First-principles data

formula	space group	system	theory	remark	result
AuSn	#221	(110) surface plane, 12.3 Å film	r²SCAN	-	WF 4.3 eV
PbSnSi$_{4}$Ge$_{6}$	#5	-	GFN1-xTB (tight binding)	-	volume per atom 25 Å³ per atom
CuNiSr$_{2}$P$_{2}$	#187	-	GGA-PBEsol	without LO-TO splitting	highest-frequency Γ mode without LO–TO splitting 318 cm⁻¹
Mg3Pd	P63/mmc	-	HSE06	-	electronic DOS in a window of about ±0.2 eV centered on the Fermi energy 0.388 states/eV per atom
CuTiZr	#129	Ag on the Ti site, 1 in 8	GGA-PBEsol	-	electronic DOS in a window of about ±0.4 eV centered on the Fermi energy 0.944 states/eV per atom
TiMo2	Fd-3m	Mn substituting for Mo, 1 in 16	SOGGA11	-	electronic DOS in a window of about ±0.4 eV centered on the Fermi energy 0.772 states/eV per atom
TiCl2	Fmm2	sheet, 4 layers	HSE06+D3	-	VBM depth below vacuum 4.5 eV
BaIn3Bi	-	(100) film, about 7 Å thick, with Pb for the outermost In	HSE06	-	calculated bandgap energy 0.0 eV
CuRhSe$_{4}$	#10	Zn on the Cu site, 1 in 4	PET-OMat-S (machine-learned potential)	-	substitution energy -0.3 eV
Sn$_{6}$CuLa$_{2}$	#38	(010) surface plane, 8.9 Å film	GGA-PBEsol	-	WF 4.0 eV
SnTa$_{3}$	#223	Ni on the Ta site, 1 in 24	r2SCAN+rVV10	-	substitution energy 0.3 eV
Sc3AsS2	Immm	neutral As interstitial, 30-atom cell	r2SCAN+rVV10	-	electronic DOS in a window of about ±0.4 eV centered on the Fermi energy 0.401 states/eV per atom
alpha-V$_{2}$O$_{5}$	-	-	PBEsol+DMFT	-	largest paramagnetic-state d-shell local moment at long times 0.034 μB; largest instantaneous d-shell magnetic moment 1.461 μB
RhBaTeO$_{6}$	#149	(11-20) surface plane, 5.2 Å film	PBEsol+DMFT	-	largest paramagnetic-state d-shell local moment at long times 0.626 μB; largest instantaneous d-shell magnetic moment 1.361 μB
CsRhSe2	R3m	(11-20) surface, 7.8 Å film	HSE06	doubtful: it includes the strain energy of another functional's geometry	γ$_{surf}$ 0.4 J/m^2
V$_{5}$K$_{3}$O$_{14}$	#157	P on the O site (site 1 of 4), 1 in 28	r²SCAN	-	total spin moment m$_{s}$ of the cell 1 μB; largest single-site spin moment (m$_{max}$) 0.491 μB